Formula; Space group; Case; Theory; Remark; Result
Sc3FeRh2; P4/mmm, #123; -; hybrid DFT (HSE06); doubtful; "G_Hill 28.17 GPa; E_VRH 78.02 GPa; elastic modulus C11 145.5 GPa; elastic modulus C12 129.0 GPa; elastic modulus C13 72.89 GPa; elastic modulus C33 176.1 GPa"
CdHg4S4Se; R3m, #160; -; hybrid DFT (HSE06); -; theoretical energy band gap 0.54 eV
NaLi3Zn2Ge2Se8; P1, #1; -; DFT (r2SCAN); -; "transverse wave speed cT in a polycrystalline solid 1.940 km s⁻¹; Debye temperature from elastic constants 222.8 K"
InBiTa2O8; P-1, #2; (001)-plane biaxial strain: -0.8%; RS-DDH+SOC; -; theoretical energy band gap 4.65 eV